First-principles data

PBEsol gives a neutral O interstitial (O_{i}) in hexagonal O2Ti (P6222) (supercell size: 27 atoms) a largest shift of a host atom of 0.351 Å.
PBEsol predicts that a neutral Si interstitial (Si_{i}) in hexagonal C2SiW (P63mc) (supercell size: 32 atoms) has a largest shift of a host atom of 0.711 Å.
r2SCAN predicts that a neutral Ga interstitial (Ga_{i}) in orthorhombic Ga3InSb4 (Amm2) (supercell size: 32 atoms) has a largest shift of a host atom of 0.171 Å.
rev-vdW-DF2 gives a neutral Li interstitial in 2H-WSe2 (P63/mmc) (24-atom cell) a largest shift of a host atom of 0.095 Å.
PBEsol predicts that a neutral Li interstitial defect (Li_{i}) in trigonal CdO2Zn (P3m1) (supercell size: 36 atoms) has a largest shift of a host atom of 0.157 Å.
PBEsol gives a neutral O interstitial (O_{i}) in rutile-type O2Rh (supercell size: 24 atoms) a largest shift of a host atom of 0.677 Å.
r2SCAN predicts that a neutral Lu interstitial (Lu_{i}) in monoclinic LuO8Ta2Y (C2) (supercell size: 24 atoms) has a largest shift of a host atom of 0.357 Å.
PBE gives a neutral missing O atom (v_{O}) in tetragonal HfO4Zr (I41/a) (supercell size: 24 atoms) a largest shift of a host atom of 0.235 Å.
PBEsol gives a neutral Cu interstitial in diamond cubic Si (Fd-3m) (54-atom cell) a largest shift of a host atom of 0.067 Å.
PBE gives a neutral O interstitial in ScZnInO4 (R3m) (28-atom cell) a largest shift of a host atom of 0.814 Å.
PBE gives a neutral O interstitial (O_{i}) in rhombohedral GeO6SnZn2 (R3) (supercell size: 40 atoms) a largest shift of a host atom of 0.642 Å.
PBEsol gives a neutral H interstitial defect (H_{i}) in orthorhombic Al2O5Si (Cmcm) (supercell size: 48 atoms) a largest shift of a host atom of 0.328 Å.
PBE gives a neutral H interstitial defect (H_{i}) in cubic double perovskite Ba2MgO6W (supercell size: 30 atoms) a largest shift of a host atom of 0.170 Å.
PBE predicts that a neutral O interstitial (O_{i}) in rhombohedral BiFeO3 (supercell size: 30 atoms) has a largest shift of a host atom of 0.871 Å.
PBE+D3(BJ) gives a neutral Bi interstitial in BiSb3Se3Te3 (Pm) (40-atom cell) a largest shift of a host atom of 2.400 Å.
r2SCAN predicts that a neutral missing Al atom (v_{Al}) (site 2 of 6) in monoclinic Al6N5P (Cm) (supercell size: 36 atoms) has a largest shift of a host atom of 0.545 Å.
PBEsol gives a neutral missing Ti atom (v_{Ti}) in cubic NTi3Zn3 (Fd-3m) (supercell size: 28 atoms) a largest shift of a host atom of 0.089 Å.
PBEsol gives a neutral Li interstitial defect (Li_{i}) in triclinic As2Ni (P-1) (supercell size: 30 atoms) a largest shift of a host atom of 0.820 Å.
PBE+D3(BJ) predicts that a neutral Sc interstitial (Sc_{i}) in monoclinic Sb3ScSe4Te2 (Cm) (supercell size: 30 atoms) has a largest shift of a host atom of 0.449 Å.
r2SCAN predicts that a neutral Se interstitial in Sn2GeSeTe2 (P3m1) (24-atom cell) has a largest shift of a host atom of 0.903 Å.
rev-vdW-DF2 gives a neutral S interstitial in 2H-MoS2 (P63/mmc) (24-atom cell) a largest shift of a host atom of 0.982 Å.
PBEsol gives a neutral Li interstitial (Li_{i}) in rhombohedral Li2O6SnW (R3) (supercell size: 40 atoms) a largest shift of a host atom of 0.521 Å.
PBEsol gives a neutral Ni interstitial (Ni_{i}) in cubic Ga16Ni7Ti6 (Fm-3m) (supercell size: 29 atoms) a largest shift of a host atom of 0.314 Å.
PBE gives a neutral H interstitial defect (H_{i}) in orthorhombic Ga3InN4 (Amm2) (in-plane biaxial strain of -0.5%, (010) orientation (pseudocubic {110}), 32-atom simulation cell) a largest shift of a host atom of 0.193 Å.
PBE gives a neutral Br interstitial (Br_{i}) in hexagonal BrCl2K3 (P-6m2) (supercell size: 24 atoms) a largest shift of a host atom of 2.789 Å.
PBEsol gives a neutral Sb interstitial (Sb_{i}) in monoclinic As2In4PSb (Pm) (supercell size: 32 atoms) a largest shift of a host atom of 2.415 Å.
r2SCAN+D3(BJ) gives a neutral H interstitial defect (H_{i}) in trigonal HfSe4Ti (P-3m1) (supercell size: 24 atoms) a largest shift of a host atom of 0.134 Å.
r2SCAN gives a neutral B vacancy (site 2 of 4) in B6P5N (Cm) (36-atom cell) a largest shift of a host atom of 0.337 Å.
PBE predicts that a neutral H interstitial defect (H_{i}) in trigonal CrHfN3Zr (P3m1) (supercell size: 24 atoms) has a largest shift of a host atom of 0.122 Å.
PBEsol gives a neutral missing O atom (v_{O}) in tetragonal CuNaO (I4/mmm) (supercell size: 36 atoms) a largest shift of a host atom of 0.157 Å.
PBE predicts that a neutral Ga interstitial (Ga_{i}) in tetragonal AlGaIn2N4 (I-4) (supercell size: 32 atoms) has a largest shift of a host atom of 0.659 Å.
PBEsol predicts that a neutral O interstitial defect (O_{i}) in rhombohedral Si2TaTi (R-3m) (supercell size: 28 atoms) has a largest shift of a host atom of 0.208 Å.